When the (101) surface of GaAlTeO6 [P42nm] (ending in O over Al, from the bulk band edges) is calculated with r²SCAN, the valence band maximum below the vacuum level is 7.51 eV.
We ran HSE06 on RhSbS(110) [P2₁3, No. 198] (terminated by S over Rh, from the bulk band edges) and found that its valence band maximum below the vacuum level is 5.38 eV.
When ordered Cd₀.₅Zn₀.₅Te(001) [P4̄m2, No. 115] (terminated by half a layer of Zn over Te, from the bulk band edges) is calculated with r2SCAN+rVV10, the valence band maximum below the vacuum level is 5.25 eV.
When CaCoTe₂O₈(111) [Cmmm, No. 65] (terminated by half a layer of CoO₂ over O, from the bulk band edges) is calculated with r2SCAN+U, the valence band maximum below the vacuum level is 7.20 eV.